First-principles data

## RhCl₃* + Al* -> RhCl₂* + AlCl* on Rh (111)
rev-vdW-DF2 results
remark: this method puts whole depositions too far uphill
reaction energy (each species adsorbed separately): -0.83 eV

## the reaction Cu(CH3)* → Cu* + CH3* on Al-terminated θ-CuAl2(001)
r²SCAN+rVV10//rev-vdW-DF2 results
remark: this method puts whole depositions too far uphill; the surface itself rearranges
reaction energy (each species adsorbed separately): -0.21 eV

## bond scission of adsorbed SiClCH₃ that gives SiCH₃* and Cl* on nickel (111)
RPBE//rev-vdW-DF2 results
remark: not checked against measurements
reaction energy (each species adsorbed separately): -0.35 eV

## the reaction CHOH* → HCO* + H* on Al-terminated Al3Ta(110)
optB88-vdW//rev-vdW-DF2 results
remark: not checked against measurements
reaction energy (each species adsorbed separately): -0.25 eV

## AlClI* dissociation to AlCl* + I* on the Al₃Sc(111) surface exposing both Al and Sc
RPBE//rev-vdW-DF2 results
remark: this method puts whole depositions too far uphill
reaction energy (each species adsorbed separately): -0.26 eV

## Mo(NH₂)I* + H* → Mo(NH₂)* + HI* on the Mo/N-terminated β-Mo₂N(001) surface
rev-vdW-DF2 results
remark: this method puts whole depositions too far uphill; the program warned about an electronic state
reaction energy (each species adsorbed separately): 2.48 eV

## 4H-SiC(0001), with one H on each top Si atom, etch step (*C)3SiH + OH(g) → (*C)3Si• + H2O(g) (OH• taking H), 0.98 nm² cell
RPBE//r²SCAN+rVV10 results
remark: not checked against measurements; on the hexagonally stacked one of this polytype's two terraces
reaction energy (from the separated reactants to the separated products): -1.47 eV
reaction energy (from the separated reactants to the adsorbed products, before desorption): -1.46 eV
desorption energy of the gaseous product: -0.01 eV

## bond scission of adsorbed CH₃CCH₂ that gives CH₃CCH* and H* on molybdenum (110)
optB88-vdW//rev-vdW-DF2 results
remark: not checked against measurements
reaction energy (each species adsorbed separately): -1.18 eV